Formula, Space group, System, Functional, Remark, Result
TaMoTe4, -, sheet, PBE, -, work function 4.96 eV
intermetallic NbW5, "Cmmm, no. 65", -, PET-OMAD-S (machine-learned potential), -, lowest zone-center optical phonon frequency (negative if imaginary) 118.5 1/cm
CdSbInS4, "I-4, no. 82", -, HSE06@PBE, -, computed band gap Eg 1.37 eV
indium gallium nitride (InGaN2), "P3m1, no. 156", -, PBEsol, -, cell volume per atom 13.4 Å³/atom
KSr2AsCl2, "P-6m2, no. 187", -, PBE+D3(BJ), -, computed Eg (direct) 0.727 eV
Cd3Se2Te, "P63mc, no. 186", -, PBEsol, -, cell volume per atom 30.2 Å³/atom
Na3SbS4, "I-43m, no. 217", -, r2SCAN, -, hole effective mass (harmonic mean over directions) 0.997 m_0
FeNiI4, C2/m, -, rev-vdW-DF2, -, cell volume per atom 29.8 Å³/atom
Au4NiIn2Sn, Pmm2, -, PBE, -, cell volume per atom 20.2 Å³/atom
BaPb3Al2Ta2O12, I4mm, -, SevenNet-0 (machine-learned potential), without LO-TO splitting, highest-frequency Γ mode without LO–TO splitting 904 1/cm
strontium aluminum lead oxide (SrAl2PbO6), "P4/mmm, no. 123", 8 GPa, PBEsol, -, cell volume per atom 10.3 Å³/atom
Li2GeS3, "Cc, no. 9", "[001], [010] shear strain component = +2.25%", LDA, doubtful: it includes the strain energy of another functional's geometry, strain energy 0.599 meV per atom
HfTiN, Pmn21, -, PET-OMAD-S (machine-learned potential), -, cell volume per atom 13.5 Å³/atom
tantalum tungsten molybdenum sulfide (TaWMoS6), "P3m1, no. 156", (0001) in-plane biaxial strain of -0.75%, LDA, -, mean density of states in a window of roughly ±0.2 eV centred on EF 0.265 states/eV per atom
barium calcium titanium oxide (BaCaTi2O6), "P4/mmm, no. 123", uniaxial [001] strain of -2%, PBE, -, electron band mass 0.59 m_0
hafnium zirconium oxide (HfZrO4), "Pmmn, no. 59", -, PET-OMat-S (machine-learned potential), -, cell volume per atom 11.4 Å³/atom